DFT results

CCSD(T)//ωB97X-D3(BJ) gives gaseous TiCl3(OSiH3) (name: trichloro(siloxo)titanium) (remark: not checked against measurements; a large triples correction) an electron affinity E(optimized neutral) − E(optimized anion) of 2.32 eV and a vertical detachment energy (VDE) of the anion of 2.97 eV.

r²SCAN+rVV10 gives atomic S adsorbed on Si(100)-(2×1), with one OH and one H on each dimer, and every OH on the same side of the row (coverage 0.85 per nm²) (remark: a bond of the surface opens) a shortest bond from adsorbate S to surface Si of 2.16 Å.

scalar-relativistic PBE0 predicts that an isolated pair of neutral Te atoms (lowest electronic state found, relative to the separate atoms) (remark: not checked against measurements) has a pair interaction energy at an interatomic distance of 1.4 Å of 61.97 eV, a pair interaction energy at an interatomic distance of 1.5 Å of 41.79 eV, a pair interaction energy at an interatomic distance of 1.6 Å of 27.65 eV, a pair interaction energy at an interatomic distance of 1.8 Å of 10.59 eV, a pair interaction energy at an interatomic distance of 2 Å of 2.267 eV and a pair interaction energy at an interatomic distance of 2.2 Å of -1.470 eV.

DFT (r2SCAN) gives vacancy-mediated migration of Ni in WC in P-6m2, No. 187 (C-site substitutional–vacancy pair, vacancy also on the C site) (remark: not checked against measurements; activation energies built on it missed their lab check) a barrier to migration parallel to the (001) plane of 2.78 eV, an E_m (3D), upper bound of 4.69 eV and a peak energy of the highest impurity–vacancy exchange step, measured from the most strongly bound impurity–vacancy pair of 0.21 eV.

DFT (r2SCAN) predicts that an O atom (bonded to 2 In and 1 Zn; 3.44 Å from the defect) at an O vacancy (charge +2; the missing O was bonded to 3 In; nearest metals In at 2.3 Å, In at 2.5 Å, In at 2.7 Å, In at 3.2 Å and Ga at 3.5 Å) in amorphous InGaZnO4 cooled from the melt at 270 K/ps (remark: not checked against measurements; a learned potential made the glass; without the cell's charged background, about 0.2 eV higher per unit of positive charge; with the core hole its sign may differ) has an initial-state chemical shift of the O 1s binding energy from its mean in the defect-free film of -0.55 eV and a defect-induced initial-state shift in the O 1s binding energy of the same atom of 0.24 eV.

PBEsol ΔSCF on r²SCAN+rVV10 geometries predicts that an F atom (bonded to Nb) of intact adsorbed NbF5 on (101) surface of α-cristobalite SiO2 with a single-silanol density of 4.9 nm⁻² (surface coverage 0.61 nm⁻²) (remark: not checked against measurements) has a F 1s core-level shift relative to F bonded to Nb in gas-phase NbF5 (heavy-atom neighbor at 1.84 Å) of -1.09 eV.

a collision-limit estimate on r²SCAN-D4//PBE0-D3(BJ) predicts that the gas-phase reaction SnMe3(OSiMe3) → SnMe3 + OSiMe3 (remark: not checked against measurements) has an upper-bound log10 k(p→∞) at 200 °C, with k in s⁻¹ of -24.7, an upper-bound log10 k(p→∞) at 300 °C, with k in s⁻¹ of -17.0 and an upper-bound log10 k(p→∞) at 400 °C, with k in s⁻¹ of -11.6.

RPBE//r²SCAN+rVV10 predicts that the etch step (*N)2(*NH)Si(OH) + HF(g) → (*N)(*NH)SiF(OH) + *NH (HF breaking the Si-N back bond (to *N)) on NH2/NH-terminated β-Si3N4(0001) (6.0 NH2/nm², 6.0 NH/nm²) (1.50 nm² surface cell) (remark: r2SCAN+rVV10 missed its lab check on barriers; a higher saddle may lie on the way) has an E_a (from the adsorbed state) of 2.28 eV, a saddle-point energy relative to the separated-reactant asymptote of 1.89 eV and a reverse activation energy of 1.47 eV.

rev-vdW-DF2 predicts that the reaction Ir(C2H4)2(acac)* → Ir(CH3C(O)CC(CH3)O)(C2H4)2* + H* on Ir(211) (acac: acetylacetonate) (remark: this method puts whole depositions too far uphill) has a surface reaction energy ΔE, each adsorbate in its own cell of -1.66 eV.

B2GP-PLYP-D3(BJ)//ωB97X-D3(BJ) predicts that gaseous Y(EtCp)2 (name: bis(ethylcyclopentadienyl)yttrium) (remark: not checked against measurements) has a vertical IE of 4.57 eV, an IP_ad (cation rearranges during geometry optimization) of 4.17 eV, an EA_v of 0.17 eV, an electron affinity E(optimized neutral) − E(optimized anion) of 0.29 eV and a vertical detachment energy (VDE) of the anion of 0.28 eV.

scalar-relativistic CCSD(T) gives a pair of neutral Ti and Mn atoms in vacuum (energies in the center-of-mass system, collision at zero impact parameter, lowest state found) (remark: not checked against measurements; less sure, as one determinant describes the pair poorly) a closest-approach distance at 1 eV of 1.580 Å, a closest-approach distance at 3 eV of 1.423 Å and a closest-approach distance at 10 eV of 1.258 Å.

optB88-vdW//rev-vdW-DF2 gives the reaction Ru(C6H6)* → Ru(cyclo[CCHCHCHCHCH])* + H* on Ru(10-11) (remark: the same calculation in rev-vdW-DF2 missed its lab check) a barrier height from the adsorbed reactant to the transition state of 0.86 eV.

optB88-vdW//rev-vdW-DF2 predicts that SiBr2Cl2* on Si-terminated NbSi2(10-12) (remark: the same calculation in rev-vdW-DF2 missed its lab check on binding energies) has a harmonic Gibbs free energy of adsorption at 10 Pa and 200 °C of 0.72 eV, a harmonic Gibbs free energy of adsorption at 10 Pa and 300 °C of 0.98 eV and a harmonic Gibbs free energy of adsorption at 10 Pa and 400 °C of 1.23 eV.

r²SCAN+rVV10 predicts that Ir single atom + 2 V_Se2 (adjacent columns) in free-standing 1H-MoSe2 monolayer (remark: not checked against measurements; leaving the opening costs more) has a penetration barrier through the sheet from the landing site of 0.58 eV.

CCSD(T)//ωB97X-D3(BJ) predicts that the gas-phase dissociative ionization e⁻ + GaMe(OEt) → GaMe + OEt⁺ (rearranged) + 2 e⁻ (remark: not checked against measurements) has a thermodynamic threshold energy at 0 K of 8.66 eV.

RPBE on r²SCAN geometries predicts that Ir on Ru's site in amorphous Ru37Ta37N26 (mean over sites) (remark: not checked against measurements; a learned potential made the glass; only 2 sites gave a value) has a substitutional formation energy referenced to bulk Ir and bulk Ru of -0.38 eV.

transition-state theory with Eckart tunneling on r²SCAN-D4//ωB97X-D3(BJ) predicts that the gas-phase reaction HN(CH3)2 + SiH(OSiH3)3 → H2 + Si(OSiH3)3(N(CH3)2) (second reactant: a molecular model of a hydride; surface modeled: silica) (remark: not checked against measurements) has a log10(k_∞/cm³ molecule⁻¹ s⁻¹) at 100 °C of -29.4, a log10(k_∞/cm³ molecule⁻¹ s⁻¹) at 200 °C of -26.5, a log10(k_∞/cm³ molecule⁻¹ s⁻¹) at 300 °C of -24.5 and a log10(k_∞/cm³ molecule⁻¹ s⁻¹) at 400 °C of -23.1.

rev-vdW-DF2 gives atomic H adsorbed on Rh(211) precovered with 2.2 (Cp) per nm² (1.78 nm² cell) (remark: this method missed its lab check on clean surfaces) an E_form (ref. H2(g)) of -0.49 eV.

DFT (r2SCAN) predicts that interstitial fluorine in an m-HfO2(001) stack contacted on both sides by TaC(001) electrodes (distance to the outermost electrode plane 2.3 Å, interface 1, sheet density 7.5×10¹³ cm⁻²) (remark: one site in one model) has a Bader electron transfer from the defect to the electrode of -0.47, a nearest-neighbour distance of the F atom (F–Hf) of 2.17 Å and a Bader effective charge of the F atom (negative = electrons gained) of -0.82 e.

r²SCAN+rVV10 predicts that amorphous HfO2 with 6.7 OH/nm² after adsorption of 1.7 HCl/nm² (1.20 nm² surface cell) (remark: one patch of a glass that a learned potential made) has a modification-induced vacuum level shift, measured against the potential deep inside the slab of 0.51 eV.

r²SCAN with HSE06 band edges predicts that H in an interstitial position (H_i) in anatase TiO2 in I41/amd, No. 141 (μ_i = μ_i(pure element) for every species) (remark: not checked against measurements) has a formation energy (E_F = E_g/2) of -1.24 eV and a most stable charge state with the Fermi level at midgap of 1 e.

r²SCAN+rVV10 gives antipolar orthorhombic (Pbca) ZrO2 with Si on 6.25% of the cation sites, with the dopants filling adjacent cation planes in turn, normal to the polar phase's c axis (Zr30Si2O64 supercell, zero stress) (remark: not checked against measurements) a computed band gap (counting any defect levels) of 4.18 eV.

ωB97M-V//ωB97X-D3(BJ) predicts that gaseous ZnH(SH) (name: hydrido(sulfanyl)zinc) has a S 3p character of the orbital vacated on vertical ionization of 97 % and a root-mean-square (RMS) radius of the orbital from which the electron is removed in vertical ionization of 1.3 Å.

PBE0-D3(BJ) predicts that gaseous [Sc(tBu)3]2 (remark: a species has a lower, rearranged form) has an electric dipole moment of 0.76 D, a HOMO level of -5.70 eV, a computed HOMO-LUMO energy gap of 4.97 eV, a zero-point energy (ZPE) of 1899.4 kJ mol⁻¹, a S°(298 K) of 931 J/(mol K) and a harmonic frequency of the mode with the highest IR intensity of 2963 cm⁻¹.